DFT results

trigonal InGaAlSb3 (P3m1, trigonal) was studied in GGA-PBEsol (remark: doubtful), where its shear modulus (Hill average) equals 15.22 GPa, its Young's modulus (Hill average) equals 40.87 GPa, its elastic constant C11 equals 67.16 GPa, its elastic constant C12 equals 45.74 GPa, its elastic constant C13 equals 27.32 GPa and its elastic constant C33 equals 60.55 GPa.

Within PBE+D3(BJ), tetragonal LiAlSn2P4 (I-4, tetragonal) is found to have an energy of formation of -0.28 eV/atom.

Within HSE06@PBE, monoclinic Pb2P2O7 (lead diphosphate) (P2_1/c, monoclinic) is found to have a theoretical band gap of 5.05 eV.

monoclinic Y2CrNiO6 (P2_1/c, monoclinic) was studied in r²SCAN, where its net moment equals 0.40 μB/atom.